Computed values

a single Ru adatom on bare Si(100), with buckled dimers (p(2×2)), including any reaction with the surface by HSE06+D3(BJ)//r2SCAN+rVV10 (remark: the same calculation in r2SCAN+rVV10 missed its lab check; it reacts with the surface, and a lower structure may well be missing; the program warned about an electronic state) → binding energy against the free atom (positive if bound) 4.26 eV